At the PBEsol level, InGaAsSb (R3m) shows a cell volume per atom of 28.4 Å³ per atom.